DFT results

* SnHfSi2O8 (space group Pm, no. 6), Pm chemical order, 44% hetero-pairs: PBEsol average volume per atom 10.0 Å³ per atom
* ordered Ta0.5Nb0.5N (space group Imm2, no. 44): PBE average volume per atom 10.9 Å³ per atom